{"formula": "bare amorphous InGaZnO4", "case": "F atom (bonded to C; F-C 1.35 Å; one of 5 alike) of intact adsorbed hexafluorobutadiene, coverage 0.86 per nm²", "xc": "PBEsol ΔSCF on r2SCAN+rVV10 geometries", "remark": "not checked against measurements; one small patch, and a learned potential made the glass; a bond of the surface opens", "F 1s chemical shift referenced to gas-phase C4F6, mean of 5 F bonded to C [eV]": -2.10}
{"formula": "clean (010)-oriented NiSi surface (Pnma convention, b shorter than a and c)", "case": "F atom (bonded to Ta, and to Si of the surface) of intact adsorbed TaF5, at a coverage of 0.89/nm²", "xc": "r2SCAN ΔSCF on r2SCAN+rVV10 geometries", "remark": "not checked against measurements; the thin slab distorts; the surface is metastable, as it has a lower form; partly dissociated, with a bond stretched by over 18%; at best metastable, as a reacted form is lower", "ΔEB(F 1s) + Φ(adsorbate-free surface), relative to the average over 5 F bonded to Ta in gaseous TaF5 [eV]": -2.27, "initial-state part of the F 1s shift (relative to F bonded to Ta in gaseous TaF5, a mean over 5 such atoms, after adding the adsorbate-free surface's work function) [eV]": 0.35, "final-state (screening) part of the F 1s shift (relative to F bonded to Ta in gaseous TaF5, a mean over 5 such atoms, after adding the adsorbate-free surface's work function) [eV]": -2.62}
{"formula": "clean Al(111) surface", "case": "F atom (bonded to C; one of 6 alike) of intact adsorbed hexafluoroacetylacetone (enol), at a coverage of 0.91/nm²", "xc": "PBEsol ΔSCF on r2SCAN+rVV10 geometries", "remark": "not checked against measurements; the hole is probably overscreened in this small cell", "core-level F 1s binding-energy shift (relative to F bonded to C in gaseous Hhfac, a mean over 6 such atoms, after adding the adsorbate-free surface's work function) [eV]": -2.04}
{"formula": "Si-terminated (0001) surface of 4H-SiC with one hydrogen atom adsorbed on each terminal Si", "case": "F atom (in ClF, which has no bond to the surface; bonded to Cl) of reacted ClF3 (split into ClF (with no bond to the surface) and 2 × F (on Si)), at a coverage of 1.02/nm²", "xc": "r2SCAN ΔSCF on r2SCAN+rVV10 geometries", "remark": "not checked against measurements; other products may be lower; less sure, as electrons probably drifted into a level that the hole pulls down; a charge-transfer final state, so the main line may lie higher", "F 1s chemical shift referenced to gas-phase ClF3, mean of 3 F bonded to Cl [eV]": -4.13, "fluorine 1s shift, final-state (screening) part, relative to F bonded to Cl in gaseous ClF3, averaged over 3 such atoms [eV]": -2.49}
{"formula": "clean GaN(10-10) surface", "case": "F atom (bonded to Xe) of intact adsorbed XeF2, at a coverage of 1.01/nm²", "xc": "r2SCAN ΔSCF on r2SCAN+rVV10 geometries", "remark": "not checked against measurements; at best metastable, as a reacted form is lower; less sure, as electrons probably drifted into a level that the hole pulls down", "chemical shift ΔEb of the fluorine 1s binding energy relative to fluorine bonded to xenon in XeF2 vapour [eV]": -3.01, "final-state component ΔE_final of the F 1s shift from F bonded to Xe in XeF2 gas [eV]": -3.69}
{"formula": "Si0.5Ge0.5(100), with OH on each dimer's Si and H on its Ge, on alternate sides of the row", "case": "F atom (in F6Mo; bonded to Mo; accepting an H bond from O; one of 5 alike) of reacted MoF6 (split into F5Mo (on Ge) and F (on Si)), coverage 0.82 per nm²", "xc": "HSE06 ΔSCF on r2SCAN+rVV10 geometries", "remark": "not checked against measurements; one random arrangement of the alloy; other products may be lower; less sure, as electrons probably drifted into a level that the hole pulls down", "chemical shift ΔEb of the fluorine 1s binding energy relative to fluorine bonded to molybdenum in MoF6 vapour [eV]": -4.15}
{"formula": "amorphous HfO2 with a surface fluorine density of 6.7 nm⁻²", "case": "F atom (bonded to Xe, and to Hf of the surface) of intact adsorbed XeF2, at a coverage of 0.84/nm²", "xc": "r2SCAN ΔSCF on r2SCAN+rVV10 geometries", "remark": "not checked against measurements; one small patch, and a learned potential made the glass; the surface is metastable, as it has a lower form; at best metastable, as a reacted form is lower; less sure, as electrons probably drifted into a level that the hole pulls down", "chemical shift ΔEb of the fluorine 1s binding energy relative to fluorine bonded to xenon in XeF2 vapour [eV]": 0.37, "final-state component ΔE_final of the F 1s shift from F bonded to Xe in XeF2 gas [eV]": -1.36}
{"formula": "α-SnO", "sg": "P4/nmm", "case": "F on O's site next to a vacancy of O, charge +1, atom: F with 4 Sn at 2.30 to 2.44 Å and 3 O at 2.57 to 2.62 Å, part of the defect", "xc": "HSE06 ΔSCF on r2SCAN geometries", "remark": "such values missed their lab check, which had only other elements", "F 1s core-level binding energy shift relative to substitutional F on the O site in charge state +1 [eV]": -0.14}
{"formula": "clean monoclinic ZrO2(-111) slab", "case": "F atom (bonded to W; F-W 1.83 Å; one of 2 alike) of intact adsorbed WF6, at a coverage of 0.75/nm²", "xc": "HSE06 ΔSCF on r2SCAN+rVV10 geometries", "remark": "not checked against measurements; at best metastable, as a reacted form is lower; less sure, as electrons probably drifted into a level that the hole pulls down", "chemical shift ΔEb of the fluorine 1s binding energy relative to fluorine bonded to tungsten in WF6 vapour [eV]": -2.27}
{"formula": "(101) surface of α-cristobalite SiO2 bearing 2.4 trimethylsiloxy and 2.4 OH groups per square nanometer", "case": "F atom (in F2Si; bonded to Si; one of 2 alike) of reacted SiF2 (turned into CH3F2Si (with CH3 from the slab, on Si)), at a coverage of 0.61/nm²", "xc": "r2SCAN ΔSCF on r2SCAN+rVV10 geometries", "remark": "not checked against measurements; one of several forms of this termination; other products may be lower", "chemical shift ΔEb of the fluorine 1s binding energy relative to fluorine bonded to silicon in SiF2 vapour [eV]": -1.86, "initial-state contribution to the F 1s core-level shift relative to F bonded to Si in gas-phase SiF2 [eV]": -0.93, "final-state component ΔE_final of the F 1s shift from F bonded to Si in SiF2 gas [eV]": -0.93}